{"formula": "SnMoTe₄", "case": "free-standing 2D crystal", "xc": "r2SCAN", "density of states within about 0.2 eV of the Fermi level [states/eV per atom]": 0.634}
{"formula": "tetragonal Ru₃CoAl₄", "sg": "I4/mmm", "case": "biaxially strained by +1.5% in the (110) plane", "xc": "r2SCAN", "calculated band gap [eV]": 0.00}
{"formula": "monoclinic ordered Al₂SSe₁.₅Te₀.₅", "sg": "Pm", "xc": "r²SCAN+D3(BJ)", "remark": "doubtful", "hole mass (harmonic mean over directions) [m_e]": 0.400}
{"formula": "In5AlP4Sb2", "sg": "Cm", "case": "+0.5% uniaxial strain along [010]", "xc": "r2SCAN", "energy relative to the unstrained cell [meV/atom]": 0.175, "uniaxial stress, positive in tension [GPa]": 0.405}
{"formula": "In2B2N3As", "sg": "Imm2", "xc": "HLE16", "remark": "doubtful: the gap is so narrow that the bands may be inverted", "hole mass (harmonic mean over directions) [m_e]": 0.219}
{"formula": "tetragonal IrAl₈", "sg": "I4/mmm", "case": "biaxially strained by -0.75% in the (110) plane", "xc": "PBEsol", "calculated band gap [eV]": 0.00}
{"formula": "trigonal ScCu₃P₂", "sg": "P-3m1", "xc": "HSE06", "density of states within about 0.2 eV of the Fermi level [states/eV per atom]": 0.043, "shear modulus (Hill average) [GPa]": 41.54, "Young's modulus (Hill average) [GPa]": 111.6, "elastic constant C11 [GPa]": 229.7, "elastic constant C12 [GPa]": 105.4, "elastic constant C13 [GPa]": 71.89}
{"formula": "orthorhombic Ni₅Cu₇", "sg": "Cmmm", "xc": "EAM (force field)", "bulk modulus [GPa]": 132}
{"formula": "rhombohedral LaPt₄NiGa₂", "sg": "R-3m", "xc": "PBEsol", "volume [Å³ per atom]": 16.9}
{"formula": "rhombohedral ordered RuSi₀.₇₅Ge₀.₂₅", "sg": "R3", "xc": "PBEsol", "bulk modulus [GPa]": 222}
{"formula": "tetragonal Ti₈Ru₃Cu₅", "sg": "P4mm", "xc": "r2SCAN", "density [g/cm³]": 7.251, "mean distance to the nearest neighbour [Å]": 2.577, "lattice constant a [Å]": 4.421, "lattice constant c [Å]": 11.76, "mean distance from the Ru site to its 14 nearest neighbours [Å]": 2.807}
{"formula": "orthorhombic RuPt₄NiGe₄", "sg": "Amm2", "xc": "PET-OMat-S (machine-learned potential)", "bulk modulus [GPa]": 160}
{"formula": "Ta3NbW2Ag2", "sg": "Pmm2", "case": "at 3 GPa", "xc": "r2SCAN", "volume [Å³ per atom]": 17.1}
{"formula": "UIrGa5", "sg": "P4/mmm", "case": "+1% uniaxial strain along [100]", "xc": "TM", "density of states within about 0.2 eV of the Fermi level [states/eV per atom]": 0.506}
{"formula": "tetragonal YCr₂Ga₂", "sg": "I4/mmm", "xc": "PET-OMat-S (machine-learned potential)", "volume [Å³ per atom]": 16.8}
{"formula": "rhombohedral Mg₄PdPt₂", "sg": "R-3m", "xc": "MS2", "density of states within about 0.2 eV of the Fermi level [states/eV per atom]": 0.320}
{"formula": "tetragonal MnZn₂InN", "sg": "P4/mmm", "xc": "PBEsol", "remark": "doubtful", "density of states within about 0.2 eV of the Fermi level [states/eV per atom]": 0.430, "spin polarisation near the Fermi level [%]": 9.42, "largest spin moment on one atom [μB]": 2.794}
{"formula": "trigonal Cd₂Hg₄S₃Se₃", "sg": "P3m1", "case": "biaxially strained by +2.4% in the (0001) plane", "xc": "PBEsol", "energy relative to the unstrained cell [meV/atom]": 8.540, "mean in-plane stress, positive in tension [GPa]": 2.106}
{"formula": "monoclinic Pd₂Cu₂Sn", "sg": "C2/m", "case": "biaxially strained by +1% in the (001) plane", "xc": "rev-vdW-DF2", "calculated band gap [eV]": 0.00}
{"formula": "tetragonal Zr₄GaSi", "sg": "I422", "xc": "HSE06", "density of states within about 0.2 eV of the Fermi level [states/eV per atom]": 0.585, "shear modulus (Hill average) [GPa]": 82.85, "Young's modulus (Hill average) [GPa]": 202.6, "elastic constant C11 [GPa]": 205.9, "elastic constant C12 [GPa]": 65.55, "elastic constant C13 [GPa]": 79.20}
{"formula": "cubic ordered Sr₀.₅Ca₀.₅Y₂O₄", "sg": "F-43m", "xc": "r2SCAN", "calculated band gap [eV]": 4.58}
{"formula": "CB4Cl6O", "sg": "R3m", "case": "at 1.5 GPa", "xc": "r²SCAN+D3(BJ)", "remark": "doubtful", "hole mass (harmonic mean over directions) [m_e]": 5.664}
{"formula": "cubic HfNi₄Li", "sg": "F-43m", "xc": "SevenNet-l3i5 (machine-learned potential)", "shear modulus (Hill average) [GPa]": 54.35, "Young's modulus (Hill average) [GPa]": 147.8, "elastic constant C11 [GPa]": 233.3, "elastic constant C12 [GPa]": 146.7, "elastic constant C44 [GPa]": 63.24, "Poisson's ratio (Hill average)": 0.360}
{"formula": "rhombohedral LaZnGeI", "sg": "R-3m", "case": "+3.6% biaxial strain parallel to (0001), zero out-of-plane strain", "xc": "r²SCAN+D3(BJ)", "energy relative to the unstrained cell [meV/atom]": 22.99, "mean in-plane stress, positive in tension [GPa]": 3.320}